Simulation summary

CdSiCS (P3m1), -1.5% [0001] uniaxial strain / SevenNet-0 (machine-learned potential) / E_strain: 2.845 meV per atom / uniaxial stress (+ tensile, − compressive): -3.832 GPa